First-principles data

cubic KF₇ [#217] by r2SCAN => crystal density 2.30 g/cm3, decomposition energy ΔEd (compound minus competing phases) 39 meV atom⁻¹, crystal binding energy relative to isolated atoms 1.65 eV atom⁻¹
orthorhombic Cd₂Ga₅As₅I₄ [#44] by r2SCAN+rVV10 => m*_DOS,e 0.15 m0, m*e along the lightest axis 0.09 m0, heaviest principal electron mass 0.36 m0, splitting between the lowest and next conduction bands at the conduction band minimum 0.49 eV, DOS effective mass md* for holes 1.60 m0, hole effective mass in the lightest direction 0.33 m0
trigonal Lu₄NH₄ [#164] by PBE => volume 13.2 Å³/atom
tetragonal LiGa₂Al₂ [#139] by r2SCAN => crystal density 3.59 g/cm3, crystal binding energy relative to isolated atoms 3.04 eV atom⁻¹, density of states at the Fermi level 0.174 per eV per atom
orthorhombic LiNiAs [#62] by r2SCAN, for the best-conducting or the mean polarisation => lowest plasmon energy ħω_p (highest-conductivity or averaged polarization) 18.44 eV
VReO6 [C2] by HSE06 => volume 13.3 Å³/atom
forsterite (Mg₂SiO₄) by r2SCAN => crystal density 3.23 g/cm3, decomposition energy ΔEd (compound minus competing phases) -28 meV atom⁻¹, crystal binding energy relative to isolated atoms 5.86 eV atom⁻¹ [experimental value: density 3.22 g/cm³ (forsterite, theoretical density)]
RbCrSe2 [R-3m] by HSE06 => theoretical band gap 1.65 eV